First-principles data

| compound | symmetry | theory | result |
|---|---|---|---|
| SrI2·H2O | No. 62 | HSE06 | theoretical minimum direct band gap 4.77 eV; theoretical band-gap energy (incl. SOC) 4.47 eV; theoretical direct gap E_g,dir with spin-orbit coupling included 4.47 eV |
| europium indium niobium oxide Eu2InNbO6 | No. 14 | r2SCAN | atomic volume 13.3 Å3/atom |